r²SCAN predicts that carbon interstitial at the coincident-site interface joining RuAl(110) to the Si-terminated 3C-SiC(111) face (A = 1.64 nm² per solute, coincidence lattice of 13:20 surface meshes, azimuthal rotation 16.1°, SiC strained by 0.8% and -1.3%) (remark: not checked against measurements; an idealized interface, with no sites tried inside the SiC; the host has moments that may be an artifact; includes a transfer of charge that parted faces wouldn't have) has a free-surface segregation energy from an interstitial site in bulk RuAl (negative if bound) (solute on the SiC fracture surface) of -0.84 eV.